Ni(111) with adsorbed SiCl2(CH3)2 by detailed balance with unit sticking on optB88-vdW//rev-vdW-DF2 (remark: the same calculation in rev-vdW-DF2 missed its lab check on binding energies) => log10(k_des/s⁻¹) at 200 °C 9.7, log10(k_des/s⁻¹) at 300 °C 10.7, log10(k_des/s⁻¹) at 400 °C 11.4
cymene adsorbed on Ru(10-11), cymene: p-cymene by detailed balance with unit sticking on rev-vdW-DF2 (remark: this method missed its lab check on binding energies) => log10(k_des/s⁻¹) at 200 °C -12.6, log10(k_des/s⁻¹) at 300 °C -7.1, log10(k_des/s⁻¹) at 400 °C -3.2